Calculated properties

Crystal  Space group  System  Method  Remark  Result
InAl<sub>2</sub>AsSb<sub>2</sub>  Imm2  (010) surface plane, 12.9 Å thick layer  PBEsol+SOC  doubtful: it includes the strain energy of another functional's geometry  surface formation energy 0.6 J m-2
ScAl<sub>2</sub>Si  I-4m2  (100) surface plane, 9.7 Å thick layer  DFT-PBEsol  -  work function 3.9 eV
Cd2SnSiP4  I-4  -  DFT-PBEsol  -  CBM effective mass 0.11 mₑ
TiNb<sub>2</sub>Al<sub>2</sub>  P4/mbm  -  HLE17  -  D(E) averaged from about 0.4 eV below to about 0.4 eV above E<sub>F</sub> 0.841 states/eV per atom
Sr<sub>2</sub>CdSb<sub>2</sub>  Cmc2<sub>1</sub>  (100) surface plane, 4.7 Å thick layer  HISS  -  electron affinity (EA) 3.2 eV
Rb<sub>2</sub>Te<sub>5</sub>  C2/m  (110) surface plane, 13.5 Å thick layer  DFT-PBEsol  -  electron affinity (EA) 3.0 eV
UPtSn  P-62m  (10-10) surface plane, 12.6 Å thick layer  MACE-MPA-0 (machine-learned potential)  -  surface formation energy 1.2 J m-2
CdZn<sub>3</sub>S<sub>2</sub>Te<sub>2</sub>  Pm  neutral point defect Te<sub>Zn</sub> (site 3 of 3), pure-element reservoirs, 32-atom supercell  DFT-r2SCAN  -  formation enthalpy 3.2 eV
TiHfNbC3  I4mm  -  PET-OMAD-S (machine-learned potential)  -  minimum optical phonon frequency ω<sub>min</sub> at the Γ point (imaginary modes negative) 150.2 cm^-1
Pd<sub>8</sub>Cu  -  (110) thin film, thickness ≈ 12 Å, indexed as {100} in the underlying cubic cell, Au substituted for the outermost Pd  DFT-r2SCAN  -  work function 5.2 eV
YIn6GaN8  P-42m  neutral N vacancy (next to 3 In and 1 Y), 32-atom cell  DFT-r2SCAN  doubtful: the moment doesn't fit the electron count, so bands are partly filled on this k-mesh  total magnetic moment per cell 0.556 μ_B; maximum spin magnetic moment on a single atom 0.056 μ_B
Mn<sub>2</sub>FeCoN<sub>4</sub>  I-4  point defect Cd<sub>Co</sub>, 1/4 substitution  DFT (LDA)  -  D(E) averaged from about 0.4 eV below to about 0.4 eV above E<sub>F</sub> 0.755 states/eV per atom
SrNiH<sub>6</sub>  R-3m  neutral point defect H<sub>i</sub>, pure-element reservoirs, 32-atom supercell  DFT (LDA)  doubtful: it includes the strain energy of another functional's geometry  formation enthalpy 0.7 eV
MoWCo<sub>4</sub>Ni<sub>2</sub>  Cmmm  -  RPA@r²SCAN  -  alloy formation enthalpy from the I4/mmm parent compounds WCo<sub>2</sub>Ni and MoCo<sub>2</sub>Ni -4.170 meV atom⁻¹
Y<sub>3</sub>Au<sub>3</sub>Ag<sub>3</sub>In<sub>2</sub>Ga  Imm2  -  DFT-PBEsol  -  bulk modulus K 100 GPa
Rb4KH5  R-3m  neutral K interstitial, 40-atom cell  DFT-r2SCAN  -  largest atomic shift in the host crystal 0.822 Å